DFT results

Ti2Nb4Ni9 (Cm) | TM (remark: doubtful: it includes the strain energy of another functional's geometry) | energy relative to the composition-weighted average of Ti$_2$Ni$_3$ and Nb$_2$Ni$_3$ in their C2/m forms 1.389 meV/atom